First-principles data

cubic W (Pm-3n, no. 223), Be solute; r2SCAN (remark: this method missed its lab check on differences between solutes); equilibrium activation energy for diffusion by the vacancy mechanism, relative to its most stable site 6.34 eV
hexagonal Hf (P6_3/mmc, no. 194), Os solute; RPBE on r2SCAN geometries (remark: the same calculation in r2SCAN missed its lab check on differences between solutes); equilibrium activation energy for diffusion by the vacancy mechanism, relative to its most stable site 3.01 eV
hexagonal Re (P6_3/mmc, no. 194), Zr solute; PBEsol on r2SCAN geometries (remark: the same calculation in r2SCAN missed its lab check on differences between solutes); equilibrium activation energy for diffusion by the vacancy mechanism, relative to its most stable site 4.63 eV